compound & space group & functional & result \\
\hline
monoclinic RbCoNpS$_{3}$ & P2$_{1}$/m, monoclinic & r²SCAN+rVV10 & m$_{e}$* 3.10 m0 \\
monoclinic CrGeS$_{3}$ & P2$_{1}$/m, monoclinic & r²SCAN+rVV10 & mean Bader effective charge Q$_{B}$ of Cr 1.38 e; mean Bader effective charge Q$_{B}$ of Ge 1.15 e; mean Bader effective charge Q$_{B}$ of S -0.84 e \\